Task: estimate the r2SCAN + harmonic transition-state theory result for an O vacancy near the interface of orthorhombic Hf0.5Zr0.5O2(100) on amorphous SiO2 (1.8 Å into the amorphous SiO2 from interface 1, total charge 0, reaction: Si-Si + HF → Si-F + H-Si) (remark: one path at one site in one model; an end point may not be fully relaxed; may include a change elsewhere in the stack; only H's modes are counted; no tunnelling; not checked against measurements).
Answer: kinetic isotope effect on the forward rate, hydrogen over deuterium (at 125 °C) 3.1 and kinetic isotope effect on the forward rate, hydrogen over deuterium (at 400 °C) 2.1

Task: estimate the r2SCAN+rVV10 + harmonic transition-state theory result for V_O near the a-HfO2/1L-MoS2 interface (6.1 Å into the amorphous HfO2 from interface 1, total charge +2, reaction: H in the O vacancy + H on a nearby anion → the vacancy + H2) (remark: one path at one site in one model; the reactants have a lower arrangement; only H's modes are counted; no tunnelling; not checked against measurements).
Answer: kinetic isotope effect on the forward rate, hydrogen over deuterium (at 125 °C) 2.1 and kinetic isotope effect on the forward rate, hydrogen over deuterium (at 400 °C) 1.7

Task: estimate the r2SCAN + harmonic transition-state theory result for non-defect Zr-O bond near the interface of a-Al2O3 covered by a-ZrO2 (1.3 Å into the amorphous ZrO2 from interface 1, total charge 0, reaction: Zr-O + H2 → Zr-H + H-O) (remark: one path at one site in one model; only H's modes are counted; no tunnelling; not checked against measurements).
Answer: kinetic isotope effect on the forward rate, hydrogen over deuterium (at 125 °C) 3.0, kinetic isotope effect on the forward rate, hydrogen over deuterium (at 400 °C) 2.3, kinetic isotope effect on the reverse rate, hydrogen over deuterium (at 125 °C) 3.1 and kinetic isotope effect on the reverse rate, hydrogen over deuterium (at 400 °C) 2.1

Q: What does r2SCAN + harmonic transition-state theory give for an N vacancy close to the SiO2/Al0.25Ga0.75N interface for the two polar orientations of Al0.25Ga0.75N (5.9 Å into the Al0.25Ga0.75N from interface 2, the N face, (000-1), of Al0.25Ga0.75N against SiO2, total charge +2, reaction: H in the N vacancy → the vacancy + H on a nearby anion) (remark: one path at one site in one model; only H's modes are counted; no tunnelling; not checked against measurements)?
A: The kinetic isotope effect on the forward rate, hydrogen over deuterium (at 125 °C) is 1.2 and the kinetic isotope effect on the forward rate, hydrogen over deuterium (at 400 °C) is 1.3.

Q: What does r2SCAN + harmonic transition-state theory give for a Si dangling bond (backed by two Si and one Ge, a model of the Pb1 centre) near the interface of SiO2 on Si0.5Ge0.5(001) pseudomorphic to Si (1.0 Å into the Si0.5Ge0.5 from interface 1, total charge 0, reaction: Si• + HCl → Si-Cl + H) (remark: one path at one site in one model; a route with other bond changes is lower; only H's modes are counted; no tunnelling; not checked against measurements)?
A: The kinetic isotope effect on the forward rate, hydrogen over deuterium (at 125 °C) is 4.3, the kinetic isotope effect on the forward rate, hydrogen over deuterium (at 400 °C) is 2.4, the kinetic isotope effect on the reverse rate, hydrogen over deuterium (at 125 °C) is 1.3 and the kinetic isotope effect on the reverse rate, hydrogen over deuterium (at 400 °C) is 1.4.

Task: estimate the r2SCAN + harmonic transition-state theory result for a near-interface Ge dangling bond with two O and one Ge back-bonds at GeO2 on Ge(001) (model 2) (1.1 Å into the amorphous GeO2 from interface 1, total charge 0, reaction: Ge• + NH3 → Ge-NH2 + H) (remark: one path at one site in one model; the bonds that change differ from those named; the released atom ends up bonded, not free; a carrier stays in the bands, so the reacting atoms have another charge; only H's modes are counted; no tunnelling; not checked against measurements).
Answer: kinetic isotope effect on the forward rate, hydrogen over deuterium (at 125 °C) 4.0, kinetic isotope effect on the forward rate, hydrogen over deuterium (at 400 °C) 2.4, kinetic isotope effect on the reverse rate, hydrogen over deuterium (at 125 °C) 3.1 and kinetic isotope effect on the reverse rate, hydrogen over deuterium (at 400 °C) 2.1

Q: What does r2SCAN + harmonic transition-state theory give for an O3≡Si• dangling bond near the SiO2/Si(001) interface (3.1 Å into the amorphous SiO2 from interface 1, total charge 0, reaction: Si• + HF → Si-F + H) (remark: one path at one site in one model; only H's modes are counted, with one too many at the saddle; no tunnelling; not checked against measurements)?
A: The kinetic isotope effect on the forward rate, hydrogen over deuterium (at 125 °C) is 3.2 and the kinetic isotope effect on the forward rate, hydrogen over deuterium (at 400 °C) is 1.8.

Q: What does r2SCAN + harmonic transition-state theory give for the •Ga≡As3 defect near the Al2O3/In0.5Ga0.5As(110) interface (1.2 Å into the In0.5Ga0.5As from interface 1, the upper (110) face of In0.5Ga0.5As against Al2O3, total charge 0, reaction: Ga-H → bare Ga + H in a nearby bond) (remark: one path at one site in one model; the bonds that change differ from those named; an end point may not be fully relaxed; only H's modes are counted; no tunnelling; not checked against measurements)?
A: The kinetic isotope effect on the forward rate, hydrogen over deuterium (at 125 °C) is 1.8 and the kinetic isotope effect on the forward rate, hydrogen over deuterium (at 400 °C) is 1.6.

Task: estimate the r2SCAN + harmonic transition-state theory result for a normal near-interface Hf-O bond in the o-HfO2(100) on a-SiO2 system (0.6 Å into the orthorhombic HfO2 from interface 1, total charge 0, reaction: Hf-O + H2O → Hf-OH + H-O) (remark: one path at one site in one model; a route with other bond changes is lower; only H's modes are counted, with one too many at the saddle; no tunnelling; not checked against measurements).
Answer: kinetic isotope effect on the forward rate, hydrogen over deuterium (at 125 °C) 1.1, kinetic isotope effect on the forward rate, hydrogen over deuterium (at 400 °C) 1.1, kinetic isotope effect on the reverse rate, hydrogen over deuterium (at 125 °C) 1.0 and kinetic isotope effect on the reverse rate, hydrogen over deuterium (at 400 °C) 1.0